DFT results

r2SCAN gives tetragonal LaYMgZn (space group P4mm, tetragonal) a net moment of 0.07 μB/atom.

r2SCAN predicts that monoclinic Li₂RuO₃ (space group C2/c, monoclinic) has a net moment of 0.00 μB/atom.

r2SCAN+rVV10 gives triclinic C₁₈H₂₈CoF₆O₆ (space group P1̄, triclinic) a net moment of 0.05 μB/atom.

r2SCAN+U gives cubic AcMn₃Ga₄O₁₂ (space group Im3̄, cubic) a net moment of 0.00 μB/atom.

r2SCAN+rVV10 predicts that RbCrSnSe4 (space group Pm) has a net moment of 0.00 μB/atom.

r2SCAN predicts that tetragonal MnRh₂Ir (space group I4/mmm, tetragonal) has a net moment of 0.00 μB/atom.

r2SCAN+U+rVV10 predicts that Cu3Zn(OH)6Cl2 (space group P-3m1) has a net moment of 0.17 μB/atom.

r2SCAN gives Ti2Mn2Ir2AlSi (space group P-4m2) a net moment of 0.12 μB/atom.

r2SCAN gives hexagonal NbMnIr₆ (space group P6̄m2, hexagonal) a net moment of 0.00 μB/atom.

r2SCAN+U+rVV10 predicts that monoclinic RbCdVBr₆ (space group C2, monoclinic) has a net moment of 0.00 μB/atom.

r2SCAN+U+rVV10 gives monoclinic LiTlFe₂I₈ (space group C2/m, monoclinic) a net moment of 0.00 μB/atom.

r2SCAN+rVV10 gives RbMnPuSe3 (space group P21/m) a net moment of 0.00 μB/atom.

r2SCAN gives orthorhombic EuPdPb₂ (space group Cmcm, orthorhombic) a net moment of 0.00 μB/atom.

r2SCAN predicts that orthorhombic ordered Hf₂.₅Zr₂.₅Ga₃ (space group Amm2, orthorhombic) has a net moment of 0.09 μB/atom.

r2SCAN predicts that tetragonal VRh₅In₄ (space group P4/mmm, tetragonal) has a net moment of 0.00 μB/atom.

r2SCAN gives monoclinic Y₈RuCu₂ (space group C2/m, monoclinic) a net moment of 0.04 μB/atom.

r2SCAN+U+rVV10 predicts that orthorhombic ordered TiIBr₀.₅Cl₀.₅ (space group Pmn2₁, orthorhombic) has a net moment of 0.00 μB/atom.

r2SCAN gives orthorhombic Eu₂NiPdGa₄ (space group Amm2, orthorhombic) a net moment of 1.77 μB/atom.

r2SCAN gives orthorhombic Ca₃Mg₂Zn (space group Cmcm, orthorhombic) a net moment of 0.08 μB/atom.

r2SCAN predicts that Yb4Zr3O12 (space group P1) has a net moment of 0.00 μB/atom.

r2SCAN gives triclinic Ni₂Ir₂Cu (space group P1̄, triclinic) a net moment of 0.00 μB/atom.

r2SCAN+U+rVV10 predicts that rhombohedral SnV₃Br₈ (space group R3̄m, rhombohedral) has a net moment of 0.00 μB/atom.

r2SCAN predicts that orthorhombic V₃SnC (space group Cmcm, orthorhombic) has a net moment of 0.00 μB/atom.

r2SCAN predicts that tetragonal Ba₂Cu₂AmNbO₈ (space group P4/mmm, tetragonal) has a net moment of 0.00 μB/atom.

r2SCAN gives tetragonal V₅GaSn₂ (space group I4/mcm, tetragonal) a net moment of 0.00 μB/atom.

r2SCAN gives orthorhombic FePS (space group Pmn2₁, orthorhombic) a net moment of 0.00 μB/atom.

r2SCAN gives monoclinic CuAuF₆ (space group P2₁/c, monoclinic) a net moment of 0.00 μB/atom.

r2SCAN+U predicts that double perovskite Ba2MnWO6 (space group Fm-3m) has a net moment of 0.00 μB/atom.

r2SCAN predicts that tetragonal La₄YMg (space group P4/mmm, tetragonal) has a net moment of 0.04 μB/atom.

r2SCAN+rVV10 gives monoclinic Rb₂Ce₂ScS₆ (space group C2/m, monoclinic) a net moment of 0.09 μB/atom.

r2SCAN gives CrFeAs (space group F-43m) a net moment of 0.34 μB/atom.

r2SCAN+U+rVV10 gives TlMgVCl6 (space group C2/c) a net moment of 0.22 μB/atom.